Au₃Pd₄Cr (I4/mmm, tetragonal) by TM → computed electronic band gap 0.00 eV
Nb₃Si₂ (P4/mbm, tetragonal), -3% biaxial strain in the (110) plane by r2SCAN meta-GGA → computed electronic band gap 0.00 eV
WHfCSi (R3m, rhombohedral) by DFT-LDA → computed electronic band gap 0.00 eV
Ta₆ZrC₇ (C2/m, monoclinic), +1% biaxial strain in the (001) plane by DFT (PBEsol) → computed electronic band gap 0.00 eV
SnGe5Pb2 (Pmm2), -0.75% uniaxial strain along [001] by DFT (PBEsol) → computed electronic band gap 0.00 eV
C₉H₅N (P1̄, triclinic), at 1 GPa by DFT-LDA → computed electronic band gap 2.75 eV
MgGa2SnN4 (Pmm2) by HSE12 → computed electronic band gap 2.07 eV
Zn₃FeSc₄ (P4/mmm, tetragonal) by r2SCAN meta-GGA → computed electronic band gap 0.00 eV